Simulation summary

PBEsol gives an orthorhombic C3Ta2Ti(010) slab (Immm) a surface energy per unit area of 1.92 J/m².